Calculated properties

indium monotelluride in No. 160; HSE06 + SOC; n<sub>i</sub> at 600 K: 3.3e+15 per cm³; n<sub>i</sub> at 900 K: 1.3e+17 per cm³
Bi<sub>3</sub>SbS<sub>6</sub> in No. 11; r2SCAN + SOC (remark: The undoped crystal's own electrons and holes change the coefficient by 10 μV/K or more up to 10¹⁹ per cm³ at 900 K, and the second set's often at heavier doping and lower temperature too. Those values, of which some even have their sign reversed, hang on the gap, and on giving electrons and holes the same relaxation time. r2SCAN usually makes a gap too narrow. HSE06 gives these bands a gap of 1.19 eV); n<sub>i</sub> at 600 K: 2.5e+16 per cm³; n<sub>i</sub> at 900 K: 9.3e+17 per cm³
WMo<sub>2</sub>Te<sub>2</sub>Se<sub>4</sub> in No. 156; HSE06 + SOC; n<sub>i</sub> at 600 K: 7.3e+16 per cm³; n<sub>i</sub> at 900 K: 1.5e+18 per cm³
Cu<sub>2</sub>InGaS<sub>4</sub> in No. 121; r2SCAN + SOC (remark: The undoped crystal's own electrons and holes change the coefficient by 10 μV/K or more up to 10¹⁸ per cm³ at 600 K and up to 10¹⁹ at 900 K, and the second set's often at heavier doping and lower temperature too. Those values, of which some even have their sign reversed, hang on the gap, and on giving electrons and holes the same relaxation time. r2SCAN usually makes a gap too narrow. HSE06 gives these bands a gap of 1.42 eV); n<sub>i</sub> at room temperature: 1.1e+14 per cm³; n<sub>i</sub> at 600 K: 1e+17 per cm³; n<sub>i</sub> at 900 K: 1.4e+18 per cm³
B20 PdAl; HSE06 + SOC; n<sub>i</sub> at room temperature: 2e+21 per cm³; n<sub>i</sub> at 600 K: 2.1e+21 per cm³; n<sub>i</sub> at 900 K: 2.2e+21 per cm³
LaAg<sub>3</sub>Se<sub>3</sub> in No. 148; r2SCAN + SOC; n<sub>i</sub> at 900 K: 1.3e+16 per cm³
ScPtP in No. 62; r2SCAN + SOC (remark: The undoped crystal's own electrons and holes change the coefficient by 10 μV/K or more up to 10²⁰ per cm³ at 300 K, up to 10²¹ at 600 K and up to 10²¹ at 900 K, and the second set's often at heavier doping and lower temperature too. Those values, of which some even have their sign reversed, hang on the overlap, and on giving electrons and holes the same relaxation time. r2SCAN can close a real gap. HSE06 gives these bands no gap); n<sub>i</sub> at room temperature: 1e+20 per cm³; n<sub>i</sub> at 600 K: 1.5e+20 per cm³; n<sub>i</sub> at 900 K: 2.4e+20 per cm³
AlSiP in R3m; HSE06 + SOC; n<sub>i</sub> at 900 K: 2.8e+15 per cm³